We ran r²SCAN on ZnSc15N16 (space group Im-3m) and found that its mass per unit volume is 4.42 g/cm3, its energy relative to the most stable decomposition products is 50 meV atom⁻¹, its E_coh per atom is 6.32 eV/atom and its density of states at the Fermi level is 0.23 per eV per atom.
We ran HSE06 on Zn2PdAuO4 (space group P2/m) and found that its formation energy from the elements is -0.8 eV/atom.
We ran HSE06 on tetragonal PbTiO3 and found that its calculated VBM–CBM gap is 3.1 eV.
When Cs2HfO3 (space group Cmce) is calculated with r²SCAN, the formation energy from the elements is -2.6 eV/atom.